Simulation summary

orthorhombic calcium palladium platinum oxide (CaPdPt2O6) (Cmmm), T = 300 K by r²SCAN -> 50% thermal conductivity accumulation frequency 75 cm-1, 90% thermal conductivity accumulation frequency 172 cm-1
trigonal calcium manganese arsenide (CaMn2As2) (P-3m1), T = 300 K by r²SCAN -> 50% thermal conductivity accumulation frequency 68 cm-1, 90% thermal conductivity accumulation frequency 143 cm-1
cubic lanthanum yttrium gallium oxide (La3Y2Ga3O12) (Ia-3d), T = 600 K by r²SCAN -> 50% thermal conductivity accumulation frequency 43 cm-1, 90% thermal conductivity accumulation frequency 131 cm-1
hexagonal ordered W0.75Mo0.25Te1.5Se0.5 (P-6m2), T = 300 K by r2SCAN+rVV10 -> 50% thermal conductivity accumulation frequency 50 cm-1, 90% thermal conductivity accumulation frequency 95 cm-1
cubic AlSb, T = 600 K by r2SCAN+rVV10 -> 50% thermal conductivity accumulation frequency 55 cm-1, 90% thermal conductivity accumulation frequency 98 cm-1
orthorhombic barium calcium manganese telluride (BaCaMnTe3) (Pnma), T = 300 K by r2SCAN+rVV10 -> 50% thermal conductivity accumulation frequency 31 cm-1, 90% thermal conductivity accumulation frequency 80 cm-1
trigonal KPtIO6 (P312), T = 300 K by r²SCAN -> 50% thermal conductivity accumulation frequency 70 cm-1, 90% thermal conductivity accumulation frequency 203 cm-1
orthorhombic tin vanadium oxide (SnVO4) (Cmmm), T = 600 K by r2SCAN+U -> 50% thermal conductivity accumulation frequency 118 cm-1, 90% thermal conductivity accumulation frequency 315 cm-1
monoclinic calcium yttrium bismuth selenide (CaYBiSe4) (P2/m), T = 300 K by r2SCAN+rVV10 -> 50% thermal conductivity accumulation frequency 44 cm-1, 90% thermal conductivity accumulation frequency 144 cm-1
rhombohedral KScSeS (R3m), T = 300 K by r²SCAN -> 50% thermal conductivity accumulation frequency 77 cm-1, 90% thermal conductivity accumulation frequency 160 cm-1
rhombohedral calcium bismuth telluride (Ca3Bi2Te6) (R-3m), T = 300 K by r2SCAN+rVV10 -> 50% thermal conductivity accumulation frequency 35 cm-1, 90% thermal conductivity accumulation frequency 78 cm-1
tetragonal Sr5Sb3F (I4/mcm), T = 300 K by r2SCAN+rVV10 -> 50% thermal conductivity accumulation frequency 41 cm-1, 90% thermal conductivity accumulation frequency 114 cm-1